DFT (PBEsol) run on hexagonal perovskite RbNiCl3, substitutional chromium impurity at the nickel site, 1 out of 6 finished: unit cell dimension a = 6.889 Å, lattice constant c = 5.785 Å, ⟨dNN⟩ (dopant site, 6-fold coordination) = 2.329 Å, change in average atomic volume = -0.296 %
DFT (PBEsol) run on ordered W0.5Mo0.5N in Pmm2, #25, substitutional niobium impurity at the molybdenum site, 1 out of 8 finished: substitution energy E_sub = -1.75 eV